Calculated properties

Task: estimate the r2SCAN, with a core hole result for Lu₃MgAs₃Te (P4/nmm) (element: As).
Answer: mean As 3d5/2 binding energy with a core hole 39.95 eV and range of the As 3d5/2 binding energies over the sites 0.03 eV